Computed values

amorphous In-Ga-Zn oxide (In:Ga:Zn = 1:4:1), O atom (bonded to 1 In, 2 Ga and 1 Zn; 3.83 Å from the defect) at an O vacancy holding two H (charge +2; as one H on metal and a hydroxyl; the missing O was bonded to 1 In, 1 Ga and 1 Zn; nearest metals Ga at 2.1 Å, Zn at 2.2 Å, In at 2.7 Å, Ga at 2.8 Å and Zn at 3.1 Å) | DFT (r2SCAN) (remark: such values missed their lab check; a learned potential made the glass) | C_Q(¹⁷O) 2.56 MHz | electric field gradient asymmetry parameter 0.65
a-Ga-Zn-O (cation ratio Ga:Zn = 5:1), O atom (bonded to 2 Ga and 1 Zn; 2.69 Å from the defect) at an O vacancy with one H 2.2 Å away (charge -1; as H on metal; the missing O was bonded to 2 Ga and 1 Zn; the metals nearest to the vacant site are Ga at 1.4 Å, Ga at 1.6 Å, Zn at 2.4 Å, Ga at 2.7 Å and Zn at 3.1 Å) | LAK on r2SCAN geometries (remark: such values missed their lab check; a learned potential made the glass; metals trap two of the electrons) | C_Q(¹⁷O) 5.15 MHz
a-In-Zn-O (cation ratio In:Zn = 5:1), O atom (bonded to 4 In; 2.86 Å from the defect) at an O vacancy holding two H (charge 0; as two H on metals; the missing O was bonded to 2 In and 1 Zn; nearest metals Zn at 2.0 Å, In at 2.2 Å, In at 2.5 Å, Zn at 2.7 Å and In at 3.5 Å) | DFT (r2SCAN) (remark: such values missed their lab check; a learned potential made the glass; includes a lasting rearrangement of the glass) | C_Q(¹⁷O) 4.56 MHz | electric field gradient asymmetry parameter 0.48
a-In-Zn-O (cation ratio In:Zn = 2:1), O atom (bonded to 2 In and 2 Zn at 2.01 to 2.38 Å), quenched sample no. 7, free of defects | LAK on r2SCAN geometries (remark: such values missed their lab check; a learned potential made the glass) | C_Q(¹⁷O) 2.98 MHz
a-In-Ga-O (cation ratio In:Ga = 2:1), O atom (bonded to 2 In and 1 Ga; 2.02 Å from the defect) at interstitial H (charge -1; as a hydroxyl; nearest metals In at 2.8 Å, In at 2.9 Å, Ga at 2.9 Å, In at 3.0 Å and In at 3.1 Å) | DFT (r2SCAN) (remark: such values missed their lab check; a learned potential made the glass; metals trap two of the electrons, and in HSE06 such forms are almost never as stable as charge +1; includes a lasting rearrangement of the glass) | C_Q(¹⁷O) 4.10 MHz | electric field gradient asymmetry parameter 0.49
a-In-Zn-O (cation ratio In:Zn = 1:5), O atom (bonded to 1 In and 3 Zn; 3.32 Å from the defect) at an O vacancy holding two H (charge 0; as two H on metals; the missing O was bonded to 2 In and 2 Zn; nearest metals Zn at 2.1 Å, Zn at 2.1 Å, In at 2.2 Å, In at 2.8 Å and Zn at 3.2 Å) | HSE06 on r2SCAN geometries (remark: such values missed their lab check; a learned potential made the glass) | C_Q(¹⁷O) 1.46 MHz
amorphous In-Ga oxide (In:Ga = 1:2), O atom (bonded to 1 In and 2 Ga; 3.40 Å from the defect) at an O vacancy holding one H (charge -1; as H on metal; the missing O was bonded to 1 In and 2 Ga; nearest metals Ga at 1.6 Å, In at 1.7 Å, Ga at 2.1 Å, Ga at 3.2 Å and Ga at 3.8 Å) | LAK on r2SCAN geometries (remark: such values missed their lab check; a learned potential made the glass; metals trap two of the electrons, and in HSE06 such forms are almost never as stable as charge +1) | C_Q(¹⁷O) 4.35 MHz
a-Ga-Zn-O (cation ratio Ga:Zn = 1:2), O atom (neighbours Ga at 1.78 Å (which has 3 O), Zn at 1.94 Å (4 O), Zn at 2.05 Å (4 O); 2.56 Å from the defect) at an O vacancy (charge +2; the missing O was bonded to 1 Ga and 2 Zn; nearest metals Zn at 2.1 Å, Zn at 2.1 Å, Ga at 2.5 Å, Zn at 2.9 Å and Zn at 3.3 Å) | HSE06 on r2SCAN geometries (remark: such values missed their lab check; a learned potential made the glass; includes a lasting rearrangement of the glass) | C_Q(¹⁷O) 3.86 MHz | electric field gradient asymmetry parameter 0.54
a-Ga-Zn-O (cation ratio Ga:Zn = 1:1), O atom (bonded to 1 Ga and 3 Zn at 1.84 to 2.11 Å) (the higher in coupling of 2 such), quenched sample no. 7, free of defects | r2SCAN with semicore states (remark: such values missed their lab check; a learned potential made the glass) | C_Q(¹⁷O) 2.65 MHz
a-In-Ga-O (cation ratio In:Ga = 1:1), O atom (bonded to 1 In and 2 Ga; 3.60 Å from the defect) at interstitial H (charge -1; as H on metal; nearest metals In at 1.8 Å, Ga at 2.9 Å, Ga at 3.0 Å, Ga at 3.2 Å and Ga at 3.3 Å) | HSE06 on r2SCAN geometries (remark: such values missed their lab check; a learned potential made the glass; usually not the lowest form at this charge) | C_Q(¹⁷O) 5.77 MHz
a-Ga-Zn-O (cation ratio Ga:Zn = 2:1), O atom (bonded to 2 Ga and 1 Zn at 1.83 to 1.92 Å), quenched sample no. 4, free of defects | r2SCAN with semicore states (remark: such values missed their lab check; a learned potential made the glass) | C_Q(¹⁷O) 3.08 MHz
amorphous indium gallium zinc oxide with an atomic ratio of In:Ga:Zn = 3:2:1, O atom (bonded to 4 In; 3.33 Å from the defect) at an O vacancy (charge 0; the missing O was bonded to 3 In; nearest metals In at 1.9 Å, In at 1.9 Å, In at 2.5 Å, In at 3.0 Å and Ga at 3.4 Å) | LAK on r2SCAN geometries (remark: such values missed their lab check; a learned potential made the glass) | C_Q(¹⁷O) -1.87 MHz
amorphous indium gallium zinc oxide with an atomic ratio of In:Ga:Zn = 2:1:3, O atom (neighbours Ga at 1.84 Å (which has 4 O), Zn at 2.01 Å (3 O), Zn at 2.07 Å (4 O), In at 2.23 Å (6 O); 2.29 Å from the defect) at an O vacancy (charge +2; the missing O was bonded to 1 Ga and 2 Zn; nearest metals Zn at 2.0 Å, Ga at 2.4 Å, Zn at 2.7 Å, Zn at 2.8 Å and Ga at 3.3 Å) | LAK on r2SCAN geometries (remark: such values missed their lab check; a learned potential made the glass; includes a lasting rearrangement of the glass) | C_Q(¹⁷O) -2.45 MHz | electric field gradient asymmetry parameter 0.33
amorphous indium gallium zinc oxide with an atomic ratio of In:Ga:Zn = 5:1:3, O atom (bonded to 2 In and 1 Zn; 2.89 Å from the defect) at an O vacancy holding one H (charge +1; as H on metal; the missing O was bonded to 3 In and 1 Zn; nearest metals Zn at 1.9 Å, In at 2.1 Å, In at 2.2 Å, In at 2.8 Å and Zn at 3.0 Å) | DFT (r2SCAN) (remark: such values missed their lab check; a learned potential made the glass) | C_Q(¹⁷O) 4.84 MHz | electric field gradient asymmetry parameter 0.53
amorphous In-Zn oxide (In:Zn = 1:2), O atom (bonded to 2 In and 3 Zn at 2.07 to 2.31 Å), defect-free, quenched sample 4 | LAK on r2SCAN geometries (remark: such values missed their lab check; a learned potential made the glass) | C_Q(¹⁷O) 2.52 MHz
amorphous indium gallium zinc oxide with an atomic ratio of In:Ga:Zn = 1:2:1, O atom (neighbours Ga at 1.88 Å (which has 3 O), Zn at 1.89 Å (4 O), In at 2.12 Å (5 O); 3.48 Å from the defect) at an O vacancy holding one H (charge -1; as H on metal; the missing O was bonded to 1 In and 2 Ga; nearest metals Ga at 1.7 Å, Ga at 2.1 Å, Ga at 2.5 Å, In at 3.2 Å and In at 3.4 Å) | LAK on r2SCAN geometries (remark: such values missed their lab check; a learned potential made the glass; metals trap two of the electrons, and in HSE06 such forms are almost never as stable as charge +1; includes a lasting rearrangement of the glass) | C_Q(¹⁷O) 4.29 MHz | electric field gradient asymmetry parameter 0.33
amorphous In-Ga-Zn oxide (In:Ga:Zn = 2:3:1), O atom (bonded to 1 In and 2 Ga at 1.83 to 2.58 Å), defect-free, quenched sample 8 | r2SCAN with semicore states (remark: such values missed their lab check; a learned potential made the glass) | C_Q(¹⁷O) 4.77 MHz
amorphous indium gallium zinc oxide with an atomic ratio of In:Ga:Zn = 2:1:2, O atom (bonded to 2 Ga and 1 Zn; 2.67 Å from the defect) at an O vacancy (charge 0; the missing O was bonded to 1 In, 1 Ga and 1 Zn; nearest metals Ga at 1.6 Å, In at 1.6 Å, Zn at 2.0 Å, In at 3.3 Å and Zn at 3.4 Å) | HSE06 on r2SCAN geometries (remark: such values missed their lab check; a learned potential made the glass) | C_Q(¹⁷O) 4.60 MHz
amorphous indium gallium zinc oxide with an atomic ratio of In:Ga:Zn = 1:3:6, O atom (bonded to 1 Ga and 3 Zn at 1.83 to 2.22 Å), quenched sample no. 8, free of defects | LAK on r2SCAN geometries (remark: such values missed their lab check; a learned potential made the glass) | C_Q(¹⁷O) 3.17 MHz
amorphous In-Ga-Zn oxide (In:Ga:Zn = 5:1:6), O atom (bonded to 4 In; 3.44 Å from the defect) at an O vacancy with one H 2.5 Å away (charge -1; as H on metal; the missing O was bonded to 3 In; the metals nearest to the vacant site are In at 1.9 Å, In at 2.2 Å, In at 2.4 Å, In at 2.5 Å and Ga at 3.6 Å) | LAK on r2SCAN geometries (remark: such values missed their lab check; a learned potential made the glass; it may ionize in a larger cell; metals trap two of the electrons, and in HSE06 such forms are almost never as stable as charge +1; includes a lasting rearrangement of the glass) | C_Q(¹⁷O) 2.13 MHz
amorphous InGaZnO4 (cooled at 3 K/ps), O atom (bonded to 1 In, 1 Ga and 1 Zn; 2.58 Å from the defect) at interstitial H (charge -1; as H on metal; nearest metals Ga at 1.8 Å, In at 1.9 Å, Ga at 2.6 Å, In at 2.8 Å and Zn at 3.5 Å) | DFT (r2SCAN) (remark: such values missed their lab check; a learned potential made the glass; usually not the lowest form at this charge; includes a lasting rearrangement of the glass) | C_Q(¹⁷O) 4.67 MHz | electric field gradient asymmetry parameter 0.72
amorphous In-Ga oxide (In:Ga = 3:1), O atom (bonded to 3 In and 1 Ga; 3.99 Å from the defect) at an O vacancy (charge +2; the missing O was bonded to 3 In and 1 Ga; nearest metals In at 2.0 Å, In at 2.0 Å, Ga at 2.2 Å, In at 2.6 Å and Ga at 3.7 Å) | HSE06 on r2SCAN geometries (remark: such values missed their lab check; a learned potential made the glass) | C_Q(¹⁷O) -2.58 MHz
a-In-Ga-O (cation ratio In:Ga = 1:5), O atom (bonded to 3 Ga; 3.45 Å from the defect) at an O vacancy holding one H (charge -1; as H on metal; the missing O was bonded to 3 Ga; nearest metals Ga at 1.7 Å, Ga at 1.8 Å, Ga at 2.2 Å, In at 3.2 Å and Ga at 3.4 Å) | LAK on r2SCAN geometries (remark: such values missed their lab check; a learned potential made the glass; metals trap two of the electrons, and in HSE06 such forms are almost never as stable as charge +1) | C_Q(¹⁷O) 5.63 MHz
a-Ga-Zn-O (cation ratio Ga:Zn = 1:5), O atom (bonded to 1 Ga and 2 Zn; 3.20 Å from the defect) at interstitial H (charge -1; as a hydroxyl; nearest metals Zn at 2.3 Å, Zn at 2.5 Å, Zn at 2.8 Å, Zn at 3.0 Å and Zn at 3.4 Å) | DFT (r2SCAN) (remark: such values missed their lab check; a learned potential made the glass; metals trap two of the electrons, and in HSE06 such forms are almost never as stable as charge +1; includes a lasting rearrangement of the glass) | C_Q(¹⁷O) 4.62 MHz | electric field gradient asymmetry parameter 0.36
amorphous form of Ga2O3, O atom (bonded to 3 Ga; 1.94 Å from the defect) at an O vacancy (charge 0; the missing O was bonded to 3 Ga; nearest metals Ga at 2.1 Å, Ga at 2.1 Å, Ga at 2.3 Å, Ga at 3.0 Å and Ga at 3.2 Å) | LAK on r2SCAN geometries (remark: such values missed their lab check; a learned potential made the glass) | C_Q(¹⁷O) 5.28 MHz
amorphous In2O3, O atom (bonded to 4 In at 2.15 to 2.36 Å), defect-free, quenched sample 5 | r2SCAN with semicore states (remark: such values missed their lab check; a learned potential made the glass) | C_Q(¹⁷O) 1.13 MHz
amorphous indium gallium zinc oxide with an atomic ratio of In:Ga:Zn = 3:1:2, O atom (bonded to 2 In, 1 Ga and 1 Zn; 2.77 Å from the defect) at an O vacancy with one H 4.0 Å away (charge -1; as H on metal; the missing O was bonded to 2 In and 2 Zn; the metals nearest to the vacant site are In at 1.3 Å, In at 1.7 Å, In at 2.8 Å, Zn at 3.8 Å and Ga at 3.8 Å) | DFT (r2SCAN) (remark: such values missed their lab check; a learned potential made the glass; metals trap two of the electrons, and in HSE06 such forms are almost never as stable as charge +1) | C_Q(¹⁷O) 1.43 MHz | electric field gradient asymmetry parameter 0.51
amorphous In-Ga-Zn oxide (In:Ga:Zn = 1:3:2), O atom (bonded to 3 Ga; 2.85 Å from the defect) at an O vacancy with one H 3.8 Å away (charge -1; as H on metal; the missing O was bonded to 3 Ga; the metals nearest to the vacant site are Ga at 1.4 Å, In at 2.1 Å, Zn at 2.4 Å, Ga at 3.3 Å and Ga at 3.4 Å) | HSE06 on r2SCAN geometries (remark: such values missed their lab check; a learned potential made the glass; metals trap two of the electrons, and in HSE06 such forms are almost never as stable as charge +1) | C_Q(¹⁷O) 5.79 MHz
amorphous indium gallium zinc oxide with an atomic ratio of In:Ga:Zn = 10:1:1, O atom (bonded to 2 In and 1 Zn; 2.88 Å from the defect) at an O vacancy holding one H (charge +1; as H on metal; the missing O was bonded to 3 In and 1 Zn; nearest metals In at 2.2 Å, In at 2.3 Å, Zn at 2.7 Å, In at 2.7 Å and Zn at 3.6 Å) | DFT (r2SCAN) (remark: such values missed their lab check; a learned potential made the glass) | C_Q(¹⁷O) -5.87 MHz | electric field gradient asymmetry parameter 0.68
amorphous indium gallium zinc oxide with an atomic ratio of In:Ga:Zn = 4:1:1, O atom (bonded to 2 In and 1 Ga; 3.72 Å from the defect) at an O vacancy holding two H (charge +2; as one H on metal and a hydroxyl; the missing O was bonded to 3 In; nearest metals In at 2.1 Å, In at 2.1 Å, In at 2.2 Å, In at 3.0 Å and In at 3.5 Å) | DFT (r2SCAN) (remark: such values missed their lab check; a learned potential made the glass; the structure isn't a minimum in HSE06) | C_Q(¹⁷O) 4.86 MHz | electric field gradient asymmetry parameter 0.52